Simulation summary

r2SCAN+rVV10 run on a-Nb–Ga–O (18 at.% Nb, 14.8 at.% Ga and 67.2 at.% O) (remark: a learned potential made the glass) finished: Cahill-Watson-Pohl minimum thermal conductivity at T = 300 K = 0.81 W m-1 K-1, glass-limit thermal conductivity from Cahill's formula for T ≫ Θ_D = 0.88 W m-1 K-1, v_L = 4.51 km s⁻¹, v_T = 2.47 km s⁻¹
r2SCAN+rVV10 run on a-SiSe (atomic ratio Si:Se = 38:62) (remark: a learned potential made the glass) finished: c_v (harmonic, 500 K) = 0.398 J/g·K, c_v (harmonic, 600 K) = 0.404 J/g·K
r2SCAN+rVV10 run on amorphous Zn56Sn24Ga20 oxide (remark: a learned potential made the glass) finished: c_v (harmonic, 500 K) = 0.525 J/g·K, c_v (harmonic, 600 K) = 0.540 J/g·K
r2SCAN+rVV10 run on a-Al–Si–O (35.3 at.% Al, 3.9 at.% Si and 60.8 at.% O) (remark: a learned potential made the glass) finished: Cahill-Watson-Pohl minimum thermal conductivity at T = 300 K = 1.4 W m-1 K-1, glass-limit thermal conductivity from Cahill's formula for T ≫ Θ_D = 1.9 W m-1 K-1, v_L = 8.11 km s⁻¹, v_T = 4.49 km s⁻¹